Computed values

m-zirconia, N–F defect pair (N_O–F_O), lowest formation energy configuration for each q by DD-r2SCAN (remark: not checked against measurements) -> relaxation volume of the defect with charge 0 2.4 Å3, biaxial strain coefficient of the formation energy, (001) plane, tensile strain positive, charge state q = 0 -35 meV/%, strain coefficient of the formation energy for uniaxial stress along [100], tension positive, charge state q = 0 -27 meV/%
zinc-blende ZnS(110), with one H2S for each top Zn, a third of them split into SH and H, surface S atom (bonded to H and Zn, and to Hf of the adsorbate; 0.3 Å below the adsorbate-free surface's top heavy atom; one of 2 alike) beside the adsorbed product of the step S-H* + HfCl4 → S-HfCl3* + HCl, adsorption density 0.82 nm⁻² by r2SCAN ΔSCF on r2SCAN+rVV10 geometries (remark: its lab check passed, but had no case like this; the surface is metastable, as it has a lower form; the product may have lower forms) -> S 2p3/2 XPS peak position on a binding-energy scale zeroed at the adsorbate-free surface's vacuum level and calibrated with one measured line 167.17 eV, S 2p3/2 core-level shift with respect to the substrate line 0.80 eV, S 2p3/2 initial-state shift vs. the substrate line 0.04 eV, screening component of the substrate-referenced sulfur 2p3/2 binding-energy shift 0.76 eV
model SiOCH: methylated a-SiO2, 2.8 Si-CH3 nm⁻², 1.4 OH nm⁻², 1,3-dimethylimidazol-2-ylidene adsorbed, A = 1.45 nm², P = 10 Pa by transition-state theory on r2SCAN+rVV10 (remark: not checked against measurements; one patch of a glass that a learned potential made; the slab may have a lower form) -> log10 of the equilibrium site occupancy (fraction of sites) by the intact molecule at 250 °C, neglecting reactions -2.1
P atom occupying an Ta site in amorphous Ta4N5, site-averaged by RPBE on r2SCAN geometries (remark: not checked against measurements; a learned potential made the glass) -> substitution energy relative to bulk P and bulk Ta 1.76 eV